Calculations on ZrTiN (space group C2/m) with r²SCAN yield a lattice constant a of 11.34 Å, a lattice constant b of 3.148 Å and a lattice constant c of 5.417 Å. With GAM, we obtain for a (100)-oriented Ba2HgSb2 surface (space group Cmc21) (9.7 Å thick film) (remark: doubtful: it includes the strain energy of another functional's geometry) a surface energy of 0.37 J/m². With HSE12s, we obtain for Mo3Co3Al2 (space group R32) a density of states within about 0.2 eV of the Fermi level of 0.696 states/eV per atom. Calculations on Ba4PdAu (space group C2/c) with SevenNet-l3i5 (machine-learned potential) yield a formation energy of -0.53 eV per atom.